Compound; Space group; Case; Functional; Remark; Calculated bandgap [eV]
chalcopyrite CuTlSe₂; -; lattice fixed to that of CuInSe₂; B1WC; doubtful: the k-mesh, or the interpolation on it, may be too coarse; 0.3
AgCu₂InSe₄; I-42m; -; DFT (PBEsol); -; 0.0
Zn3CdO2S2; C2; +2% biaxial strain in the (001) plane; DFT (PBEsol); -; 0.8
Cr3Si-type Mo₃Sn; -; -3% (001) biaxial strain; LDA (VWN); -; 0.0
La₂Ag₆AlGa₃; P-6m2; -; r2SCAN+SOC; -; 0.0
AlBN₂; Pmn2₁; -1.5% biaxial strain in (001), no Poisson relaxation; hybrid DFT (HSE06); -; 5.8
InGa2AlP4; Pmm2; -; hybrid DFT (HSE06); -; 2.1
CuAuHgSiSe₄; I-4; -; r2SCAN+D3(BJ); -; 0.0